r2SCAN meta-GGA gives Ti4MnIr (P4/mmm) a density of states within about 0.2 eV of the Fermi level of 0.979 states/eV per atom, a spin polarisation near the Fermi level of -33.93 % and a largest spin moment on one atom of 1.637 μB.
HSE06 hybrid DFT predicts that a copper-on-magnesium substitution (site 3 of 4) in Mg7NiO8 (P4/mmm) (1 in every 28 substituted) (remark: doubtful) has a calculated widest gap near the Fermi level of 2.551 eV, a calculated gap between filled and empty levels of 2.551 eV, a net spin moment of the cell of 7 μB and a largest spin moment on one atom of 1.730 μB.
r2SCAN meta-GGA predicts that a tungsten-on-gold substitution in B11 TiAu (P4/nmm) (1 in every 16 substituted) has a substitution energy of 2.51 eV.
DFT (PBEsol) predicts that LiNa2F4 (Fd-3m) has a density of states within about 0.4 eV of the Fermi level of 1.817 states/eV per atom.